crystal; space group; case; theory; remark; formation enthalpy [eV]
cubic B4SbP3; P-43m; neutral missing phosphorus atom, 32-atom simulation cell, with respect to the elemental phases; PBE+D3; doubtful: it includes the strain energy of another functional's geometry; 5.4
trigonal AlBNP; P3m1; neutral hydrogen in an interstitial position, 36-atom simulation cell, with respect to the elemental phases; PBE+D3(BJ); -; -0.5
trigonal MoWSe3Te; P3m1; neutral missing selenium atom (site 2 of 3), 24-atom simulation cell, with respect to the elemental phases; PBE; doubtful: it includes the strain energy of another functional's geometry; 2.9
orthorhombic CaSrAsI; Pmm2; neutral missing calcium atom, 32-atom simulation cell, with respect to the elemental phases; PET-MAD-S 1.6+D3(BJ) (machine-learned potential); -; 2.5
trigonal Ta6CN2; P312; neutral missing nitrogen atom (site 2 of 2), 27-atom simulation cell, with respect to the elemental phases; LDA; -; 4.5
rhombohedral AlInMgO4; R3m; neutral indium on the aluminum site, 28-atom simulation cell, with respect to the elemental phases; SevenNet-0 (machine-learned potential); -; 4.1
tetragonal Bi2O2Te; I4/mmm; neutral tellurium on the bismuth site, 25-atom simulation cell, with respect to the elemental phases; PBE; -; 2.1
GaAlNAs; P3m1; neutral Ga vacancy (4-fold site), 32-atom cell, from the pure elements; PBE; -; 0.2
hexagonal Na3Cl2Br; P-6m2; neutral copper in an interstitial position, 24-atom simulation cell, with respect to the elemental phases; r²SCAN; doubtful: it includes the strain energy of another functional's geometry; 3.9
orthorhombic ordered W0.5Mo0.5; Cmmm; neutral missing molybdenum atom, molybdenum-rich, 32 atoms/cell; PBE; -; 3.1
double perovskite AgCs2SbCl6; -; neutral interstitial cesium, 30-atom simulation cell, with respect to the elemental phases; PET-MAD-S 1.6 (machine-learned potential); -; -0.2
L12-ordered Ni3Co; -; neutral missing nickel atom, nickel-rich, 32 atoms/cell; MACE-MPA-0 (machine-learned potential); -; 1.7